With PET-OMat-S (machine-learned potential), we obtain for the cadmium cobalt oxide CdCo3O4 (space group #166) (remark: not the ground state) a single-crystal elastic constant C44 of 57.31 GPa, a Poisson's ratio (Voigt–Reuss–Hill average) of 0.328, a longitudinal sound velocity v_l (polycrystalline) of 5.761 km/s, a v_t (polycrystal) of 2.916 km/s and an elastic Debye temperature θ_D of 440.8 K.